BaAuSeF [Cmme, orthorhombic] / r2SCAN meta-GGA / average static dielectric constant 11.0 / average polar optical phonon energy ħω_po 24 meV / ⟨ħω_ph⟩ 16 meV
ordered AlSb0.125As0.875 [F-43m, cubic] / r2SCAN meta-GGA / average static dielectric constant 10.5 / average polar optical phonon energy ħω_po 48 meV / ⟨ħω_ph⟩ 29 meV
BaP4Te2 [Pnma, orthorhombic] / r2SCAN meta-GGA / average static dielectric constant 14.9 / average polar optical phonon energy ħω_po 13 meV / ⟨ħω_ph⟩ 26 meV
SrGa2Se4 [Cccm] / r2SCAN meta-GGA / average static dielectric constant 9.8 / average polar optical phonon energy ħω_po 25 meV / ⟨ħω_ph⟩ 18 meV
aluminum arsenide / r2SCAN meta-GGA / average static dielectric constant 10.2 / average polar optical phonon energy ħω_po 50 meV / ⟨ħω_ph⟩ 30 meV; vs measured: static permittivity = 10.1 (zincblende, 298 K)
calcium indate [Fd-3m, cubic] / r2SCAN meta-GGA / average static dielectric constant 9.2 / average polar optical phonon energy ħω_po 69 meV / ⟨ħω_ph⟩ 39 meV
AgCu3In4Te8 [P1, triclinic] / r2SCAN meta-GGA / average static dielectric constant 13.7 / average polar optical phonon energy ħω_po 20 meV / ⟨ħω_ph⟩ 14 meV
La3CuSiSe7 [P63, hexagonal] / r2SCAN meta-GGA / average static dielectric constant 15.0 / average polar optical phonon energy ħω_po 23 meV / ⟨ħω_ph⟩ 19 meV